Computed values

Ni2Ti3Cu3Al2 (Pm) by TM => density of states within about 0.2 eV of the Fermi level 0.858 states/eV per atom, spin polarisation near the Fermi level 2.26 %, largest spin moment on one atom 0.487 μB